Task: estimate the HSE06+rVV10 on r²SCAN+rVV10 geometries result for one Y atom on free-standing monolayer h-BN with a 21.8° tilt boundary of pentagons and heptagons, with N-N bonds (remark: the same calculation in r2SCAN+rVV10 missed its lab check; the highest hop lies on one face, not in the crossing).
Answer: penetration transition-state energy vs. free atom -0.36 eV and saddle-point energy for permeation through the sheet, relative to an adatom on the pristine sheet 0.17 eV

Task: estimate the rev-vdW-DF2 on r²SCAN+rVV10 geometries result for single V adatom on suspended monolayer 1H (trigonal prismatic) MoS2 with one Mo site occupied by Re (remark: the same calculation in r2SCAN+rVV10 missed its lab check).
Answer: penetration transition-state energy vs. free atom -2.10 eV and saddle-point energy for permeation through the sheet, relative to an adatom on the pristine sheet 0.56 eV

Q: What does RPBE-D3(0) on r²SCAN+rVV10 geometries give for one Cl atom on free-standing monolayer h-BN with a four-atom hole (one N and its three neighbours) whose 6 rim atoms each carry one H (remark: r2SCAN+rVV10 missed the one such barrier measured; partly strain, at r2SCAN+rVV10's lattice constant)?
A: The energy of the membrane-crossing transition state relative to the separated atom and sheet is 0.31 eV, the energy relative to ½ Cl2 at the transition state for passing through is 1.61 eV and the saddle-point energy for passage through the sheet, relative to the pristine-sheet adatom is 0.93 eV.

Q: What does rev-vdW-DF2 on r²SCAN+rVV10 geometries give for one Zr atom on free-standing monolayer 1T-SnS2 with two S vacancies, one in each face and as close as they can be (remark: the same calculation in r2SCAN+rVV10 missed its lab check)?
A: The penetration transition-state energy vs. free atom is -6.33 eV and the saddle-point energy for permeation through the sheet, relative to an adatom on the pristine sheet is 0.61 eV.

Task: estimate the RPBE-D3(0) on r²SCAN+rVV10 geometries result for one Br atom on free-standing graphene with a divacancy whose 4 rim atoms are replaced by N and O in turn (remark: r2SCAN+rVV10 missed the one such barrier measured; bonds of the sheet break open; partly strain, at r2SCAN+rVV10's lattice constant).
Answer: energy of the membrane-crossing transition state relative to the separated atom and sheet 1.98 eV, energy relative to ½ Br2 at the transition state for passing through 3.10 eV and saddle-point energy for passage through the sheet, relative to the pristine-sheet adatom 2.79 eV

Q: What does HSE06+rVV10 on r²SCAN+rVV10 geometries give for lone strontium atom on a free-standing one-layer InSe membrane with one missing Se atom in the top face (remark: the same calculation in r2SCAN+rVV10 missed its lab check)?
A: The penetration transition-state energy vs. free atom is -1.83 eV and the saddle-point energy for permeation through the sheet, relative to an adatom on the pristine sheet is -0.58 eV.

Q: What does HSE06+rVV10 on r²SCAN+rVV10 geometries give for Zr (single atom) / free-standing pristine 1L 1T-PtS2 (remark: the same calculation in r2SCAN+rVV10 missed its lab check; may not be converged)?
A: The penetration transition-state energy vs. free atom is -5.36 eV.

Task: estimate the rev-vdW-DF2 on r²SCAN+rVV10 geometries result for one O atom on free-standing graphene with a six-atom hole (one ring) whose 6 rim atoms are replaced by O (remark: r2SCAN+rVV10 missed the one such barrier measured; the top is that of leaving the landing site, not of the opening itself; changing places with one of the sheet's atoms may be far easier; partly strain, at r2SCAN+rVV10's lattice constant).
Answer: energy of the membrane-crossing transition state relative to the separated atom and sheet -0.25 eV, energy relative to ½ O2 at the transition state for passing through 2.81 eV and saddle-point energy for passage through the sheet, relative to the pristine-sheet adatom 1.92 eV